Calculated properties

Al3PAs2 [P63mc]; PBEsol; static dielectric constant κ: 11.3